Calculations on rhombohedral Cd3GeI8 (#166) with DFT-HSE06 (remark: doubtful: it includes the strain energy of another functional's geometry) yield an alloy formation enthalpy from the R-3m parent compounds GeI2 and CdI2 of 5.825 meV atom⁻¹.
With RPA@r²SCAN, we obtain for monoclinic CdGeI4 (#10) an alloy formation enthalpy from the R-3m parent compounds GeI2 and CdI2 of 5.090 meV atom⁻¹.